First-principles data

When a neutral V-on-Sr antisite in SrNi2V2O8 (space group R-3) (52-atom cell) is calculated with HISS, the calculated HOMO-LUMO gap is 3.297 eV, the total spin magnetic moment of the cell is 3 Bohr magnetons and the largest atomic spin magnetic moment is 2.278 Bohr magnetons.

When the point defect Mo_In (site 2 of 2) in epsilon-indium monoselenide (1 of 16 replaced) is calculated with PBEsol+SOC, the calculated HOMO-LUMO gap is 0.000 eV.

We ran PBEsol+SOC on AlCoMn₂ (space group F4̄3m) (remark: doubtful: the moment doesn't fit the electron count, so bands are partly filled on this k-mesh) and found that its calculated HOMO-LUMO gap is 0.000 eV.

When vanadium at the Si position in orthorhombic barium metasilicate (1 of 8 replaced) is calculated with PBEsol, the calculated HOMO-LUMO gap is 0.644 eV.

When MgCu2SnSe4 (space group I-42m) is calculated with HSE06, the calculated HOMO-LUMO gap is 0.974 eV.

When the neutral point defect V_As (site 1 of 4) in ordered In₀.₈Ga₀.₂As₀.₈Sb₀.₂ (space group Cm) (30-atom host supercell) is calculated with PBEsol, the calculated HOMO-LUMO gap is 0.000 eV.

When the point defect O_N (site 2 of 4) in Ga₇N₄P₃ (space group Cm) (1 of 12 replaced) is calculated with HSE06, the calculated HOMO-LUMO gap is 0.000 eV.

We ran optB88-vdW on Te substituting for Se (site 2 of 2) in Hg4S3Se (space group P3m1) (1 in 6) and found that its calculated HOMO-LUMO gap is 0.000 eV.